Computed values

At the r²SCAN + Boltzmann transport with a constant mean free path level, V3B2 in P4/mbm (r2SCAN structure) (remark: this method missed its lab check) shows an apparent carrier density from the size of the mean Hall coefficient at 295 K of 2.31 ×10²² cm⁻³ and a Hall mobility at 295 K per nm of mean free path of 1.96 cm²/(V s). According to LAK + Boltzmann transport with a constant mean free path, YNi3Ga2 in P6/mmm (r2SCAN structure) (remark: the same calculation in r2SCAN missed its lab check; the mean Hall coefficient's sign depends on the scattering that is assumed; so anisotropic that a polycrystal's value can lie far from the mean) has an apparent carrier density from the size of the mean Hall coefficient at 295 K of 1.70 ×10²² cm⁻³ and a Hall mobility at 295 K per nm of mean free path of 2.42 cm²/(V s). According to LAK + Boltzmann transport with a constant mean free path, In5Bi3 in I4/mcm, #140 (after r2SCAN structural relaxation) (remark: the same calculation in r2SCAN missed its lab check; without dispersion, so weakly bound layers or chains may lie too far apart; may not be converged) has an apparent carrier density from the size of the mean Hall coefficient at 295 K of 1.88 ×10²² cm⁻³ and a Hall mobility at 295 K per nm of mean free path of 1.66 cm²/(V s). At the HSE06 + Boltzmann transport with a constant mean free path level, Lu2Ir3Si5 in Ibam (r2SCAN structure, axes c < a < b) (remark: the same calculation in r2SCAN missed its lab check) shows an apparent carrier density from the size of the mean Hall coefficient at 295 K of 1.24 ×10²² cm⁻³ and a Hall mobility at 295 K per nm of mean free path of 1.74 cm²/(V s). At the r²SCAN+SOC + Boltzmann transport with a constant mean free path level, CaMo6S8 in R-3 (r2SCAN structure) (remark: the same calculation in r2SCAN missed its lab check) shows an apparent carrier density from the size of the mean Hall coefficient at 295 K of 0.982 ×10²² cm⁻³ and a Hall mobility at 295 K per nm of mean free path of 1.72 cm²/(V s). At the r²SCAN + Boltzmann transport with a constant mean free path level, Y3Tl5 in Cmcm (r2SCAN structure, axes b < a < c) (remark: this method missed its lab check; the bands' parts of the mean Hall coefficient nearly cancel, so unequal scattering could change even its sign) shows an apparent carrier density from the size of the mean Hall coefficient at 295 K of 2.43 ×10²² cm⁻³ and a Hall mobility at 295 K per nm of mean free path of 1.09 cm²/(V s). According to r²SCAN + Boltzmann transport with a constant mean free path, γ-Nb4N3 (after r2SCAN structural relaxation) (remark: this method missed its lab check; the bands' parts of the mean Hall coefficient nearly cancel, so unequal scattering could change even its sign) has an apparent carrier density from the size of the mean Hall coefficient at 295 K of 20.1 ×10²² cm⁻³ and a Hall mobility at 295 K per nm of mean free path of 0.293 cm²/(V s). At the LAK + Boltzmann transport with a constant mean free path level, BaPb3 in R-3m, #166 (after r2SCAN structural relaxation) (remark: the same calculation in r2SCAN missed its lab check; so anisotropic that a polycrystal's value can lie far from the mean) shows an apparent carrier density from the size of the mean Hall coefficient at 295 K of 1.28 ×10²² cm⁻³ and a Hall mobility at 295 K per nm of mean free path of 2.25 cm²/(V s).